Computed values

1. Sc4HfTiIn6 (I4/mmm), +0.75% biaxial strain in the (001) plane: r2SCAN (remark: doubtful: two programs disagree under PBEsol) net spin moment 0.28 μ_B/atom
2. AuAgSr2AsPO8 (Amm2): PBEsol formation energy from the elements -1.85 eV per atom